DFT results

orthorhombic VSnS4 [Imma] was studied in DFT-PBEsol, where its volume per atom equals 20.8 Å3/atom.
orthorhombic ScSbTe [Pnma] was studied in DFT-PBEsol, where its volume per atom equals 24.5 Å3/atom.
Sb_Si (next to 4 Mo, 1 Si and 4 Ti) in monoclinic Ti2Mo3Si4 [P21/c] (1 of 16 replaced) was studied in DFT (r2SCAN), where its N(E) within ~0.4 eV of EF equals 0.673 states/eV per atom.
Within DFT (LDA), the (0001) face of low quartz (silica) (9.1 Å thick) (remark: doubtful: it includes the strain energy of another functional's geometry) is found to have a specific surface energy of 2.54 J/m². In the lab, SiO2 (quartz, P3121) shows a mean surface energy of 0.78 J/m² (powder).
Within SCAN, trigonal YLuN2 [P-3m1] (remark: doubtful: it includes the strain energy of another functional's geometry) is found to have a formation energy per atom of -2.01 eV/atom.
The (001) surface of Ag4Cu5 [P-1] (17.5 Å film) was studied in hybrid DFT (HSE06), where its theoretical E_gap equals 0.00 eV.
trigonal Hf4TaSe5Te5 [P3m1] was studied in r²SCAN+D3(BJ) (remark: doubtful: the cell's symmetry or starting geometry may have kept it from a lower structure), where its N(E) within ~0.4 eV of EF equals 0.276 states/eV per atom.
Within DFT (r2SCAN), Pd_Pt (next to 8 Fe and 4 Pt) in orthorhombic Fe5Pt3 [Cmmm] (1 of 12 replaced) is found to have a cell length a of 7.374 Å, a b-axis length of 7.630 Å, a c of 3.851 Å, a ⟨d⟩ from the doped site to its 12 NNs of 2.681 Å and a change in average atomic volume of -0.184 %.
A neutral Ga vacancy (next to 6 Ga, 3 Hf and 3 V) in HfV3Ga2N2 [P3m1] (32-atom cell) was studied in r²SCAN-L, where its N(E) within ~0.4 eV of EF equals 0.748 states/eV per atom.
Within DFT (r2SCAN), Ag substituting for Ru (site 2 of 2) in 9R-BaRuO3 [R-3m] (1 in 6) is found to have a cell length a of 5.765 Å, a c of 22.38 Å, a ⟨d⟩ from the doped site to its 6 NNs of 2.287 Å and a change in average atomic volume of 4.310 %.
The (100) surface of AgBGeO4 [I-4] (12.1 Å film) was studied in LAK (remark: doubtful: it includes the strain energy of another functional's geometry), where its specific surface energy equals 1.32 J/m².
Within HISS, trigonal LaMnSbO6(11-20) [P312] (7.7 Å thick) is found to have a total magnetic moment per atom of 0.33 μB/atom.
Within DFT-PBEsol, tetragonal U2SbN2(100) [I4/mmm] (5.7 Å thick) is found to have a mean nearest-neighbour (NN) spacing of 2.310 Å, a height difference between the highest and lowest nuclei in the film of 3.813 Å and a minimum interatomic distance of 2.145 Å.
Within SCAN+rVV10, a 2D slab of rhombohedral Ca2HgI4 [R-3m] (2 monolayers) is found to have an ionisation energy of 6.52 eV.
tetragonal YSc2ZrSb2(100) [I4mm] (8.3 Å thick) was studied in SCAN+rVV10, where its work function equals 3.52 eV.
Within rev-vdW-DF2, neutral Vac_Se (site 8 of 8) in trigonal Pt5SSe8Te [P3m1] (vs. pure elements, 45 atoms/cell) (remark: doubtful: it includes the strain energy of another functional's geometry) is found to have a defect formation energy of 1.57 eV.
rhombohedral MnPtF6 [R-3] was studied in DFT-PBEsol (remark: not the ground state), where its largest on-site spin moment equals 4.010 μB.
Within DFT (LDA), monoclinic Y2CuAl3 [Cm] (remark: doubtful: it includes the strain energy of another functional's geometry) is found to have a formation energy per atom of -0.47 eV/atom.
Neutral H_i in ζ-vanadium pentoxide (in the oxygen-rich limit, using a cell of 42 atoms) was studied in hybrid DFT (HSE06) (remark: doubtful: it includes the strain energy of another functional's geometry), where its defect formation energy equals -1.04 eV.
Within rMS-RPBEl, neutral Vac_Nb (site 4 of 4) in cubic TiNb15 [Pm-3m] (in the niobium-rich limit, using a cell of 32 atoms) (remark: doubtful: it includes the strain energy of another functional's geometry) is found to have a defect formation energy of 2.72 eV.
Within DFT-PBEsol, a neutral H interstitial in La5Pb3S [P63/mcm] (36-atom cell, from the pure elements) is found to have a defect formation energy of -0.45 eV.
Within MS1, tetragonal Al2MoO6(100) [P42/mnm] (9.0 Å thick) is found to have a theoretical E_gap of 0.94 eV.
orthorhombic Zr4Co [Ibam] was studied in DFT-PBEsol, where its Debye temperature (elastic) equals 203.2 K.
Within BEEF-vdW, monoclinic Fe4Pt3Pd2(100) [C2/m] (8.0 Å thick) is found to have a total magnetic moment per atom of 1.61 μB/atom.
Within DFT-PBEsol, tetragonal Ni8Cu(110) [I4/mmm] (10.4 Å thick) is found to have a work function of 5.06 eV.
Within vdW-DF3-opt2, neutral Vac_Au (site 1 of 2) in orthorhombic Ba2Au3Cu [Fmmm] (calculated in a cell of 36 atoms) is found to have a N(E) within ~0.4 eV of EF of 0.409 states/eV per atom.
Within DFT-PBEsol, monoclinic RhCu5(010) [C2/m] (3.6 Å thick) is found to have a work function of 4.96 eV.
A neutral Rh vacancy in Ag2RhCl6 [R-3] (36-atom cell, from the pure elements) was studied in rVV10, where its defect formation energy equals 2.68 eV.
Fe_Co in cubic Co4B6O13 [I-43m] (1 of 8 replaced) was studied in rMS-RPBEl (remark: not the ground state), where its net spin magnetization integrated over the cell equals 25 μB and its largest on-site spin moment equals 3.637 μB.
Ni_In in φ-AgIn2 (1 of 16 replaced) was studied in hybrid DFT (HSE06), where its N(E) within ~0.4 eV of EF equals 0.350 states/eV per atom.
Within GAM, Hg_Al in tetragonal MoRuAl [I4mm] (1 of 9 replaced) is found to have a N(E) within ~0.4 eV of EF of 0.553 states/eV per atom.
Within rev-vdW-DF2, a 2D slab of 2H-tantalum disulfide (3 monolayers) is found to have a cleavage energy of 0.38 J/m².